Simulation summary

At the r²SCAN+rVV10 level, amorphous La46Hf31Al23 oxide (remark: a learned potential made the glass; this method failed its lab check; its conductivities tend to be low) shows an Allen-Feldman thermal conductivity at 300 K of 0.743 W/m-K and a 300 K thermal diffusivity of 0.333 mm²/s.

At the DFT (r2SCAN) level, Cl incorporated on the O site in glassy La2Si2O7 (averaged over sites) (remark: the same calculation in HSE06 failed its lab check; a learned potential made the glass) shows a transition level ε(1+/0) measured from the VBM of 4.15 eV, a transition level ε(0/1-) measured from the VBM of 3.35 eV and a transition level ε(1+/1-) measured from the VBM of 3.75 eV.

At the r²SCAN+rVV10 level, glassy Se-Te-Sb-Ge (26 at.% Te, 24 at.% Sb and 20 at.% Ge, balance Se) (remark: a learned potential made the glass) shows a mass density ρm of 5.296 g cm⁻³, an elastic modulus of 21.972 GPa, a CN_avg of 2.717, an average bond length d_avg of 2.662 Å and a ΔE_form of -0.070 eV per atom.

At the r²SCAN with HSE06's shift level, glassy Ge-Te-Si-Se (30 at.% Te, 22 at.% Si and 17 at.% Se, balance Ge) (remark: a learned potential made the glass) shows a n (λ = 1550 nm) of 3.428.

According to DFT (r2SCAN), amorphous In57Ga43 oxide (remark: a learned potential made the glass) has a dielectric constant κ (static) of 13.641.

At the r²SCAN+rVV10 level, glassy In-Mg-O (cation ratio In:Mg = 91:9) (remark: a learned potential made the glass) shows a cv (harmonic, 100 K) of 0.167 J g⁻¹ K⁻¹, a cv (harmonic, 150 K) of 0.245 J g⁻¹ K⁻¹, a cv (harmonic, 200 K) of 0.304 J g⁻¹ K⁻¹, a cv (harmonic, 250 K) of 0.345 J g⁻¹ K⁻¹, a cv (harmonic, 300 K) of 0.375 J g⁻¹ K⁻¹ and a cv (harmonic, 400 K) of 0.411 J g⁻¹ K⁻¹.

At the r²SCAN with HSE06's shift level, glassy Se-As-Ga (23 at.% As and 17 at.% Ga, balance Se) (remark: a learned potential made the glass) shows a n (λ = 1550 nm) of 2.747.

According to r²SCAN+rVV10, glassy Se-Si-As (32 at.% Si and 24 at.% As, balance Se) (remark: a learned potential made the glass; this method failed its lab check; its conductivities tend to be low) has an Allen–Feldman thermal conductivity κAF at T = 600 K of 0.170 W/m-K.